DFT results

| crystal | space group | case | functional | remark | defect formation energy [eV] |
|---|---|---|---|---|---|
| Hf$_{2}$NiSi$_{2}$ | P4/mbm, #127 | $\mathrm{Ni_{Si}}$ (q = 0), 30-atom cell, from the pure elements | SevenNet-0 (machine-learned potential) | - | 1.20 |
| InAl$_{5}$As$_{5}$Sb | Pm, #6 | $\mathrm{As_{Al}}$ (q = 0) (site 5 of 5), 24-atom cell, from the pure elements | r2SCAN | - | 2.51 |
| Rb$_{2}$CaThSe$_{4}$ | P2/m, #10 | $\mathrm{V_{Th}}$ (q = 0), 32-atom cell, from the pure elements | PET-OMat-S (machine-learned potential) | - | 9.79 |
| ordered Hf$_{0.5}$Ti$_{0.5}$Cr$_{2}$ | F$\bar{4}$3m, #216 | $\mathrm{Cr_{Hf}}$ (q = 0), 24-atom cell, from the pure elements | PBEsol | - | 1.33 |
| Al$_{3}$As$_{2}$Sb | P1, #1 | $\mathrm{V_{Al}}$ (q = 0) (site 5 of 6), 24-atom cell, from the pure elements | SOGGA | doubtful | 3.45 |
| Pb$_{2}$SnSeTe$_{2}$ | P3m1, #156 | $\mathrm{Se_{Sn}}$ (q = 0), 24-atom cell, from the pure elements | HSE06 | doubtful: it includes the strain energy of another functional's geometry | 2.05 |
| MnCrAlO$_{4}$ spinel | Imma, #74 | $\mathrm{V_{Al}}$ (q = 0), 28-atom cell, from the pure elements | PBEsol | - | 6.20 |
| Cd$_{2}$BiAsO$_{6}$ | Cmc2$_{1}$, #36 | $\mathrm{Cd_{i}}$ (q = 0), 40-atom cell, from the pure elements | PBEsol | - | 2.79 |